First-principles data

compound & case & method & result \\
\hline
N$_2$ adsorbed on α-quartz SiO$_2$(0001) with 9.7 × 10¹⁴ geminal silanols per cm² & coverage 0.70 × 10¹⁴ cm⁻², molecular state & r2SCAN+rVV10 & deformation energy of the surface 0.00 eV; deformation energy of the adsorbate 0.00 eV; interaction energy of the deformed adsorbate and surface -0.15 eV; nonlocal dispersion term of the adsorption energy -0.08 eV; zero-point energy change on adsorption 0.01 eV; highest harmonic wavenumber of the adsorbate 2427 cm-1 \\
first intermediate formed when water, aided by HF, cleaves the Si-N bond of the silicon nitride model cluster Si(NH$_2$)$_2$(OH)-NHSiH$_3$ in aqueous solution & 3 further explicit waters, etchant at 1 mol/L, associative path; at this point: adduct & B3LYP-D4/C-PCM & Si-N distance (bond to the leaving group) 1.739 Å \\